amorphous Ga-Zn oxide (Ga:Zn = 2:1), Ga atom (bonded to 4 O; 3.08 Å from the defect) at an O vacancy (charge 0; the missing O was bonded to 2 Ga and 1 Zn; nearest metals Zn at 1.5 Å, Ga at 1.6 Å, Ga at 1.8 Å, Ga at 3.1 Å and Ga at 3.3 Å) by r²SCAN (remark: not checked against measurements; a learned potential made the glass; with the core hole its sign may differ) => initial-state Ga 1s core-level binding energy shift relative to the Ga average in the defect-free film 0.09 eV, ΔEB(Ga 1s, initial state) with respect to the same site in the defect-free cell -0.06 eV
amorphous indium gallium oxide with an atomic In:Ga ratio of 1:5, Ga atom (bonded to 4 O; 2.93 Å from the defect) at interstitial H (charge +1; as a hydroxyl; nearest metals Ga at 2.5 Å, In at 2.6 Å, Ga at 2.6 Å, In at 2.6 Å and Ga at 2.7 Å) by r²SCAN (remark: not checked against measurements; a learned potential made the glass; without the cell's charged background, about 0.2 eV higher per unit of positive charge; with the core hole its sign may differ) => initial-state Ga 1s core-level binding energy shift relative to the Ga average in the defect-free film 0.54 eV, ΔEB(Ga 1s, initial state) with respect to the same site in the defect-free cell 0.06 eV
amorphous gallium zinc oxide with an atomic Ga:Zn ratio of 1:1, Ga atom (with a share of the trapped electrons; neighbours O at 1.85, 1.92 and 1.94 Å; nearest metal Zn at 2.43 Å; 1.47 Å from the defect) at an O vacancy with one H 2.8 Å away (charge -1; as H on metal; the missing O was bonded to 2 Ga and 1 Zn; the metals nearest to the vacant site are Ga at 1.5 Å, Zn at 1.9 Å, Ga at 2.1 Å, Zn at 3.3 Å and Ga at 3.4 Å) by r²SCAN (remark: not checked against measurements; a learned potential made the glass; metals trap two of the electrons; without the cell's charged background, about 0.2 eV higher per unit of positive charge; with the core hole its sign may differ) => initial-state Ga 1s core-level binding energy shift relative to the Ga average in the defect-free film -0.22 eV, ΔEB(Ga 1s, initial state) with respect to the same site in the defect-free cell -0.16 eV
amorphous Ga2O3, Ga atom (bonded to 4 O; 3.83 Å from the defect) at an O vacancy holding one H (charge +1; as H on metal; the missing O was bonded to 3 Ga; nearest metals Ga at 1.7 Å, Ga at 1.9 Å, Ga at 2.3 Å, Ga at 3.0 Å and Ga at 3.7 Å) by r²SCAN (remark: not checked against measurements; a learned potential made the glass; without the cell's charged background, about 0.2 eV higher per unit of positive charge; with the core hole its sign may differ) => initial-state Ga 1s core-level binding energy shift relative to the Ga average in the defect-free film 0.24 eV, ΔEB(Ga 1s, initial state) with respect to the same site in the defect-free cell 0.33 eV